According to DFT-r2SCAN, WBaO4-II has a position of the strongest infrared absorption band of 736 cm-1, an absolute infrared intensity of the most intense band of 653 km/mol, a summed IR intensity ΣI_IR of 5391 km/mol and a max. polar LO freq. of 923 cm-1.

According to HSE06+SOC, AgHg2AlSe4 [I-42m] has an undoped electrical conductivity over relaxation time at 600 K of 0.00069 ×10¹⁸ per Ω m s and an undoped electrical conductivity over relaxation time at 900 K of 0.027 ×10¹⁸ per Ω m s.

According to HSE06+SOC, electrons in KAuS [Cmcm] has a peak thermoelectric power factor per relaxation time at 300 K of 4.2 ×10¹⁰ W/(m K² s), a peak thermoelectric power factor per relaxation time at 600 K of 14 ×10¹⁰ W/(m K² s) and a peak thermoelectric power factor per relaxation time at 900 K of 30 ×10¹⁰ W/(m K² s).

According to DFT-r2SCAN, AgErBaS3 [No. 12] has an optical permittivity ε_opt of 6.01, an ionic dielectric constant of 10.4, a RI of 2.45, an optical birefringence of 0.035, a reflectance R (hν < E_g) of 0.177 and an electronic polarizability of 21.9 Å³ per formula unit.

At the r²SCAN and HSE06 level, Ga4MnZnS8 [No. 5] (remark: signs depend on the cell's orientation) shows an e34 component of the piezoelectric stress tensor of -0.10 C/m² and an e36 component of the piezoelectric stress tensor of 0.01 C/m².

At the DFT-r2SCAN level, Cs2KIrO6 [Fm-3m] shows an average vibrational frequency of the cesium atoms of 62 cm-1, an average vibrational frequency of the potassium atoms of 152 cm-1, an average vibrational frequency of the iridium atoms of 199 cm-1 and an average vibrational frequency of the oxygen atoms of 401 cm-1.

According to r²SCAN and HSE06, AgO2F [No. 20] has an elastic modulus c11 of 28.2 GPa, an elastic modulus c12 of 22.9 GPa, an elastic modulus c13 of 17.0 GPa, an elastic modulus c22 of 57.8 GPa, an elastic modulus c23 of 18.2 GPa and an elastic modulus c33 of 27.7 GPa.

At the DFT-r2SCAN level, CaAs2O6 [No. 193] (at 600 K) shows a median heat-carrier MFP of 21 nm, a median group velocity of heat-carrying phonons of 3.8 km s⁻¹ and a median lifetime of the phonons responsible for heat conduction of 5.3 ps.

According to HSE06+SOC, holes in ordered BaTe0.2Se0.8 [No. 71] has a thermopower S with 1e+18 carriers/cm³ at 900 K of 685 uV/K, a thermopower S with 1e+19 carriers/cm³ at 900 K of 487 uV/K, a thermopower S with 1e+20 carriers/cm³ at 900 K of 294 uV/K and a thermopower S with 1e+21 carriers/cm³ at 900 K of 122 uV/K.

According to DFT-r2SCAN, CuLuO3 [No. 62] (at 600 K) has an intragrain lattice thermal conductivity along a for a grain size of 100 nm of 2.0 W/(m·K), a lattice thermal conductivity along the b axis within a single 100 nm grain of 4.4 W/(m·K) and a c-axis κ_ph within one 100 nm crystallite of 2.5 W/(m·K).

At the DFT-r2SCAN level, Y2O4 [No. 12] shows a ΔH_f of -3.2 eV atom⁻¹.

According to DFT-r2SCAN, cubic perovskite CuLaO3 has a distance between the nearest copper and oxygen atoms of 1.92 Å and a distance between the nearest lanthanum and oxygen atoms of 2.72 Å.